We ran r2SCAN+rVV10 on R-3 SbI3(0001) on P-3m1 BaMg2Bi2(0001) and found that its work of separation W_sep is 0.303 J/m², its minimum atom–atom distance between film and substrate is 3.00 angstrom and its interfacial dipole is 0.0220 eV.